Calculated properties

Within DFT-r2SCAN, Hg3Te2S (space group C2) (remark: doubtful: it includes the strain energy of another functional's geometry) is found to have an energy of mixing from HgTe and HgS in the P3221 structure of 26.09 meV/atom. Within PET-OMAD-S+D3(BJ) (machine-learned potential), Hg₂TeS (space group P1) is found to have an energy of mixing from HgTe and HgS in the P3221 structure of 30.47 meV/atom. Hg6TeS5 (space group P1) was studied in DFT-r2SCAN (remark: doubtful: it includes the strain energy of another functional's geometry), where its energy of mixing from HgTe and HgS in the P3221 structure equals 16.52 meV/atom.